First-principles data

1. cubic spinel Cr2CdO4: PBEsol, harmonic, on the crystal relaxed again in that highest Γ phonon frequency (with NAC) 667 cm⁻¹
2. bismuthinite (Bi2S3) (space group Pnma): r²SCAN+D4 highest Γ phonon frequency (with NAC) 306 cm⁻¹
3. rocksalt PbSe (space group Fm-3m): HSE06+D3 highest Γ phonon frequency (with NAC) 155 cm⁻¹, zone-centre longitudinal optic mode frequency 155 cm⁻¹ [observed: zone-centre LO phonon = 133 cm⁻¹ (NaCl type, 300 K)]
4. honeycomb IrLi2O3: BEEF-vdW (remark: the same as without the splitting, since it is a metal in BEEF-vdW) highest Γ phonon frequency (with NAC) 575 cm⁻¹
5. 3C-SiC (space group F-43m): r²SCANh highest Γ phonon frequency (with NAC) 995 cm⁻¹, zone-centre longitudinal optic mode frequency 995 cm⁻¹ [observed: zone-centre LO phonon = 972.7 cm⁻¹ (3C, single crystal, 298 K, zero-pressure value of fit to pressure-dependent data, Raman scattering)]
6. zinc-blende GaN (space group F-43m): B3LYP highest Γ phonon frequency (with NAC) 730 cm⁻¹, zone-centre longitudinal optic mode frequency 730 cm⁻¹ [observed: zone-centre LO phonon = 742 cm⁻¹ (zincblende)]
7. PbF2 (space group Fm-3m): B3LYP highest Γ phonon frequency (with NAC) 319 cm⁻¹, zone-centre longitudinal optic mode frequency 319 cm⁻¹ [observed: zone-centre LO phonon = 337 cm⁻¹ (β)]
8. pyrope garnet Al2Mg3Si3O12: r²SCANh highest Γ phonon frequency (with NAC) 1083 cm⁻¹